r²SCAN+rVV10 predicts that the band of the symmetric Si-C stretch of CH3 bonded to Si (mixed with the motion of the slab's own bonds; one mode per cell) at the reacting site after the step O-H* + SiMe3(NMe2) → O-SiMe2(NMe2)* + CH4 on amorphous SiO2 with a surface OH density of 4.1 nm⁻² (simulation cell of 1.5 nm²) (remark: one small patch, and a learned potential made the glass; noisy force constants; the product may have lower forms; less sure, as it couples to atoms that were held) has a portion of the band attributable to the stated motion of 16 %.